According to r2SCAN, Ca2Cu7Al (P-4m2) has an unscreened plasma frequency of 5.58 eV, an rms band velocity at the Fermi level of 6.95 ×10⁵ m/s, a resistivity–mean free path product (ρλ) of 11.7 ×10⁻¹⁶ Ω m², a plasma frequency along the direction where it is lowest of 5.06 eV, a plasma frequency along the direction where it is highest of 5.83 eV and an electrical resistivity times electron mean free path (ρ·λ) for transport along the best axis of 10.7 ×10⁻¹⁶ Ω m².
According to r2SCAN, Co11 Ti1 Zr1 (Imm2, No. 44) has an unscreened plasma frequency of 2.73 eV, an rms band velocity at the Fermi level of 2.22 ×10⁵ m/s, a resistivity–mean free path product (ρλ) of 18.2 ×10⁻¹⁶ Ω m², a plasma frequency along the direction where it is lowest of 2.53 eV, a plasma frequency along the direction where it is highest of 2.93 eV and an electrical resistivity times electron mean free path (ρ·λ) for transport along the best axis of 16.8 ×10⁻¹⁶ Ω m².
According to r2SCAN, Nb1 V1 W14 (Cmmm, No. 65) has an unscreened plasma frequency of 6.66 eV, an rms band velocity at the Fermi level of 8.64 ×10⁵ m/s, a resistivity–mean free path product (ρλ) of 10.3 ×10⁻¹⁶ Ω m², a plasma frequency along the direction where it is lowest of 6.54 eV, a plasma frequency along the direction where it is highest of 6.73 eV and an electrical resistivity times electron mean free path (ρ·λ) for transport along the best axis of 10.0 ×10⁻¹⁶ Ω m².
According to r2SCAN, Zr6Zn6N (Fd-3m) has an unscreened plasma frequency of 1.91 eV, an rms band velocity at the Fermi level of 1.82 ×10⁵ m/s, a resistivity–mean free path product (ρλ) of 27.0 ×10⁻¹⁶ Ω m² and a spin polarization of the current of 42 %.
According to r2SCAN, CaPtAuGe2 (P4/nmm) has an unscreened plasma frequency of 5.29 eV, an rms band velocity at the Fermi level of 7.30 ×10⁵ m/s, a resistivity–mean free path product (ρλ) of 13.5 ×10⁻¹⁶ Ω m², a plasma frequency along the direction where it is lowest of 4.41 eV, a plasma frequency along the direction where it is highest of 5.68 eV and an electrical resistivity times electron mean free path (ρ·λ) for transport along the best axis of 11.8 ×10⁻¹⁶ Ω m².
At the r2SCAN level, Al1 Ge1 Ta1 (C2/c, No. 15) shows an unscreened plasma frequency of 4.42 eV, an rms band velocity at the Fermi level of 6.37 ×10⁵ m/s, a resistivity–mean free path product (ρλ) of 17.1 ×10⁻¹⁶ Ω m², a plasma frequency along the direction where it is lowest of 4.32 eV, a plasma frequency along the direction where it is highest of 4.54 eV and an electrical resistivity times electron mean free path (ρ·λ) for transport along the best axis of 16.6 ×10⁻¹⁶ Ω m².
According to r2SCAN, Hf6 Ni1 Si2 (P$\bar{6}$2m, No. 189) has an unscreened plasma frequency of 3.71 eV, an rms band velocity at the Fermi level of 3.78 ×10⁵ m/s, a resistivity–mean free path product (ρλ) of 13.9 ×10⁻¹⁶ Ω m², a plasma frequency along the direction where it is lowest of 2.17 eV, a plasma frequency along the direction where it is highest of 5.65 eV and an electrical resistivity times electron mean free path (ρ·λ) for transport along the best axis of 6.09 ×10⁻¹⁶ Ω m².
According to r2SCAN, Co1 Hf6 Pt2 (Amm2, No. 38) has an unscreened plasma frequency of 2.52 eV, an rms band velocity at the Fermi level of 2.29 ×10⁵ m/s, a resistivity–mean free path product (ρλ) of 19.9 ×10⁻¹⁶ Ω m², a plasma frequency along the direction where it is lowest of 1.51 eV, a plasma frequency along the direction where it is highest of 3.75 eV and an electrical resistivity times electron mean free path (ρ·λ) for transport along the best axis of 9.91 ×10⁻¹⁶ Ω m².
At the r2SCAN level, Ga1 La3 Rh1 (C2/m, No. 12) shows an unscreened plasma frequency of 2.57 eV, an rms band velocity at the Fermi level of 3.13 ×10⁵ m/s, a resistivity–mean free path product (ρλ) of 24.9 ×10⁻¹⁶ Ω m², a plasma frequency along the direction where it is lowest of 2.43 eV, a plasma frequency along the direction where it is highest of 2.81 eV and an electrical resistivity times electron mean free path (ρ·λ) for transport along the best axis of 21.5 ×10⁻¹⁶ Ω m².
At the r2SCAN level, ZrPd5 (C2/m) shows an unscreened plasma frequency of 4.16 eV, an rms band velocity at the Fermi level of 5.30 ×10⁵ m/s, a resistivity–mean free path product (ρλ) of 16.5 ×10⁻¹⁶ Ω m², a plasma frequency along the direction where it is lowest of 3.46 eV, a plasma frequency along the direction where it is highest of 4.98 eV and an electrical resistivity times electron mean free path (ρ·λ) for transport along the best axis of 12.3 ×10⁻¹⁶ Ω m².
At the r2SCAN level, Ir12 Mn1 Ru3 (P4/mmm, No. 123) shows an unscreened plasma frequency of 6.13 eV, an rms band velocity at the Fermi level of 4.76 ×10⁵ m/s, a resistivity–mean free path product (ρλ) of 6.81 ×10⁻¹⁶ Ω m², a plasma frequency along the direction where it is lowest of 4.45 eV, a plasma frequency along the direction where it is highest of 6.82 eV and an electrical resistivity times electron mean free path (ρ·λ) for transport along the best axis of 5.65 ×10⁻¹⁶ Ω m².
According to r2SCAN, AgIn6Ga2 (C2/m) has an unscreened plasma frequency of 7.05 eV, an rms band velocity at the Fermi level of 11.3 ×10⁵ m/s, a resistivity–mean free path product (ρλ) of 11.6 ×10⁻¹⁶ Ω m², a plasma frequency along the direction where it is lowest of 5.64 eV, a plasma frequency along the direction where it is highest of 8.47 eV and an electrical resistivity times electron mean free path (ρ·λ) for transport along the best axis of 8.35 ×10⁻¹⁶ Ω m².